Formula  System  Theory  Length of the new H-Ge bond in the product [Å]
otherwise hydrogen-covered germanium (001)-(2×1) surface  reaction C(CH3)3* → H* + CH2C(CH3)2(g) (β-hydride elimination; the group's β H atom goes to the Ge atom that bore the alkyl) at the two atoms of one dimer (Ge-C(CH3)3 and Ge-H), 2.56 nm² simulation cell  r2SCAN+rVV10  1.54